Calculated properties

At the B2GP-PLYP-D3(BJ)//ωB97X-D3(BJ) level, the gas-phase dissociation SbMe2(NEtMe) → SbMe(NEtMe) + CH3 (remark: not checked against measurements) shows a bond dissociation energy (BDE) at 0 K of 2.37 eV.